1. NaAuCl$_2$ (Amm2, orthorhombic): revPBE (remark: doubtful: it relaxed to a cell whose proportions differ from the given one's by over 8%) ΔE$_f$ -0.92 eV per atom
2. Ta$_3$VO$_{10}$ (Pm, monoclinic), +1% (001) biaxial strain: GGA-PBE d$_{max}$ from V to its first coordination shell 1.761 Å, lattice strain perpendicular to the (001) planes -0.821 %
3. Lu$_2$AgTl (Fm$\bar{3}$m, cubic), at 6 gigapascals: GGA-PBEsol V/N 21.6 Å³/atom
4. cubic perovskite RbPbBr$_3$, in the CsPbBr$_3$ lattice: revPBE+D3(BJ) incompressibility 19 GPa
5. Li$_2$FeCoP$_2$ (P$\bar{4}$m2, tetragonal), +1% (001) biaxial strain: CHGNet 0.3.0 (machine-learned potential) V/N 13.0 Å³/atom
6. LiAg$_3$ (P6$_3$/mmc, hexagonal), +3% biaxial (0001) strain at constant perpendicular cell length: MS2 electronic density of states at the Fermi level N(E$_F$) 0.312 states/eV per atom
7. PtTe2, sheet: PBE0@PBE theoretical minimum vertical band gap 1.944 eV
8. In$_3$AlP$_3$As (Pmmm, orthorhombic): LDA V/N 19.8 Å³/atom
9. ordered AlAs$_{0.5}$Sb$_{0.5}$ (P$\bar{4}$m2, tetragonal): PET-OMat-S (machine-learned potential) single-crystal elastic constant C44 41.87 GPa, ν$_H$ 0.260, hardness (Vickers, empirical estimate) 4.946 GPa, polycrystalline longitudinal elastic wave velocity v$_l$ 5.099 km s⁻¹, isotropic aggregate V$_S$ 2.903 km s⁻¹, Debye temperature from elastic constants 321.1 K
10. ordered SnS$_{0.5}$Se$_{0.5}$, two-dimensional crystal: PET-OMat-S (machine-learned potential) lowest zone-center optical phonon frequency (negative if imaginary) -73.98 cm-1
11. alpha-GeTe (R3m, rhombohedral), -1% (0001) biaxial strain: LDA energy difference ΔE with respect to the unstrained lattice 1.825 meV/atom, avg. in-plane stress (+ = tension) -1.108 GPa
12. ordered GaSe$_{0.5}$S$_{0.5}$ (P3m1, trigonal): PBE+D3(BJ) unit cell dimension a 3.687 Å, unit-cell edge length c 15.61 Å, density 4.527 g cm⁻³, average nearest-neighbor distance 2.411 Å
13. Li$_8$GeO$_6$ (R$\bar{3}$, rhombohedral): GGA-PBEsol (remark: without LO-TO splitting) highest-frequency Γ mode without LO–TO splitting 653 cm-1
14. TaNb$_2$N$_3$ (P$\bar{6}$m2, hexagonal), +1.5% (0001) biaxial strain: PET-OMat-S (machine-learned potential) V/N 11.3 Å³/atom
15. NaBiS$_2$ (R$\bar{3}$m, rhombohedral), under uniaxial strain of +3% in the [11$\bar{2}$0] direction: r²SCAN V/N 24.2 Å³/atom
16. Zn$_3$InGaO$_6$ (R3m, rhombohedral), under uniaxial strain of +2.4% in the [1$\bar{1}$00] direction: GGA-PBEsol unit-cell edge length c 41.11 Å, density 6.082 g cm⁻³, average nearest-neighbor distance 1.971 Å, smallest first-neighbour distance of zinc 1.949 Å, d$_{max}$ from Zn to its first coordination shell 2.003 Å, average strain perpendicular to the loading direction -0.830 %